PBEsol run on Bi2Ge2O7 (110) [C2/m], d_slab = 17.0 Å finished: surface formation energy = 0.50 J/m2
r²SCAN+D3(BJ)-ATM run on AsIn4Sb3 (010) [C2/m], d_slab = 10.4 Å (remark: doubtful: it includes the strain energy of another functional's geometry) finished: surface formation energy = 0.59 J/m2
HSE06 run on MoPt2Cu [P4/mmm], (110) surface, 7.8 Å film (remark: doubtful: it includes the strain energy of another functional's geometry) finished: surface formation energy = 2.46 J/m2
r²SCAN+SOC run on C2InNb4P (11-20) [P-6m2], d_slab = 8.0 Å (remark: doubtful: it includes the strain energy of another functional's geometry) finished: surface formation energy = 2.45 J/m2
PBEsol run on BaYPd2Ga2 [P-3m1], (11-20) surface, 4.5 Å film finished: surface formation energy = 1.06 J/m2
r2SCAN run on Br6CsSbSr (11-20) [P312], d_slab = 3.8 Å finished: surface formation energy = 0.19 J/m2
r2SCAN run on CaSn2Te3 [P-3m1], (11-20) surface, 6.7 Å film finished: surface formation energy = 0.51 J/m2
PBEsol run on Al2MoW (110) [P4mm], d_slab = 4.6 Å finished: surface formation energy = 1.97 J/m2
GAM run on TaNi4P2 [P42/mnm], (001) surface, 5.2 Å film (remark: doubtful: it includes the strain energy of another functional's geometry) finished: surface formation energy = 2.11 J/m2
HSE12s run on CuMgP (11-20) [P6_3mc], d_slab = 7.9 Å (remark: doubtful: it includes the strain energy of another functional's geometry) finished: surface formation energy = 0.73 J/m2
PBEsol run on HfPdNiAl [P-6m2], (11-20) surface, 6.2 Å film finished: surface formation energy = 2.11 J/m2
optB86b-vdW run on Al2GaP2Sb (010) [Cm], d_slab = 6.0 Å (remark: doubtful: it includes the strain energy of another functional's geometry) finished: surface formation energy = 0.90 J/m2
r2SCAN run on IrZnZr2 (010) [P2_1/m], d_slab = 6.5 Å finished: surface formation energy = 1.90 J/m2
PBEsol run on Ti2VGe2 [P4/mbm], (100) surface, 13.1 Å film finished: surface formation energy = 2.51 J/m2
MS0 run on BaZnO2 [Pna21], (100) surface, 12.6 Å film (remark: doubtful: it includes the strain energy of another functional's geometry) finished: surface formation energy = 0.48 J/m2
HSE06 run on Sr2PtZn [Amm2], (010) surface, 8.9 Å film (remark: doubtful: it includes the strain energy of another functional's geometry) finished: surface formation energy = 0.57 J/m2
PET-OMAD-S (machine-learned potential) run on HNSr (100) [I4mm], d_slab = 9.4 Å finished: surface formation energy = 0.76 J/m2
PBEsol run on Ir3Rh5 (110) [P4/mmm], d_slab = 5.7 Å finished: surface formation energy = 3.01 J/m2
MACE-MPA-0 (machine-learned potential) run on N2VY (11-20) [P6_3/mmc], d_slab = 7.7 Å finished: surface formation energy = 1.22 J/m2
SevenNet-l3i5 (machine-learned potential) run on Cu2InSn (100) [Pmmn], d_slab = 6.1 Å finished: surface formation energy = 0.72 J/m2
PBEsol run on Nb2Co2In [P4/mbm], (101) surface, 4.2 Å film finished: surface formation energy = 2.29 J/m2
PET-OMAD-S (machine-learned potential) run on Ca4ClIN2 (11-20) [R-3m], d_slab = 9.2 Å finished: surface formation energy = 0.81 J/m2
LDA run on Mo3Nb2Ti (010) [Cmm2], d_slab = 4.5 Å (remark: doubtful: it includes the strain energy of another functional's geometry) finished: surface formation energy = 2.84 J/m2
HSE06 run on Bi2In6Ni (10-10) [P-62m], d_slab = 20.6 Å (remark: doubtful: it includes the strain energy of another functional's geometry) finished: surface formation energy = 0.32 J/m2
HSE06 run on Cu4Ni2Sc (101) [I4/mmm], d_slab = 7.4 Å (remark: doubtful: it includes the strain energy of another functional's geometry) finished: surface formation energy = 1.65 J/m2
PBEsol run on NbPd [P4/mmm], (101) surface, 13.8 Å film finished: surface formation energy = 2.23 J/m2
HSE12s+SOC run on TiNi2Sn [Fm-3m], (110) surface, 4.3 Å film (remark: doubtful: it includes the strain energy of another functional's geometry) finished: surface formation energy = 1.76 J/m2
PBEsol run on Tl2HgGeTe4 [I-42m], (100) surface, 8.3 Å film finished: surface formation energy = 0.20 J/m2
PET-OMAD-S (machine-learned potential) run on Mg5IrPd4 [P4/mmm], (101) surface, 9.3 Å film finished: surface formation energy = 1.68 J/m2
PBEsol run on SSbSc2 (001) [Pnma], d_slab = 13.1 Å finished: surface formation energy = 1.51 J/m2
r2SCAN run on B2Ca2O7Si (100) [P-42_1m], d_slab = 7.1 Å finished: surface formation energy = 0.93 J/m2
PET-OMat-S (machine-learned potential) run on CoV11 (001) [Immm], d_slab = 12.3 Å finished: surface formation energy = 2.66 J/m2